Computed values

Fe₂ZnSi (space group #123), under uniaxial strain of +4.5% in the [001] direction / PET-OMat-S (machine-learned potential) / energy difference ΔE with respect to the unstrained lattice 5.279 meV atom⁻¹ / σ_uniaxial (tensile > 0) 3.055 GPa